Computed values

- cleavage of Al(CH3)Cl* into Al(CH3)* + Cl* on a D0₂₃ ZrAl3(110) slab terminated by Al: harmonic transition-state theory on rev-vdW-DF2 (remark: this method missed its lab check on barriers) log₁₀ of the forward rate constant kf (s⁻¹) at 200 °C 11.5, log₁₀ of the forward rate constant kf (s⁻¹) at 300 °C 11.7, log₁₀ of the forward rate constant kf (s⁻¹) at 400 °C 11.9, lg(k_rev/s⁻¹) at 300 °C, site-normalised, unit coverages 11.2
- SiHCl3* dissociating into SiHCl2* and Cl* on Ru/Si-terminated RuSi (CsCl type) (110) precovered with 16.5 Ru per square nanometre, 0.97 nm² cell: harmonic transition-state theory on rev-vdW-DF2 (remark: this method missed its lab check on clean surfaces' barriers; the program warned about an electronic state; an adsorbed state may be short-lived; it may split as it lands; the saddle is mainly another motion than the bond's breaking; further bonds break past the saddle) log₁₀ of the forward rate constant kf (s⁻¹) at 200 °C 11.3, log₁₀ of the forward rate constant kf (s⁻¹) at 300 °C 11.5, log₁₀ of the forward rate constant kf (s⁻¹) at 400 °C 11.7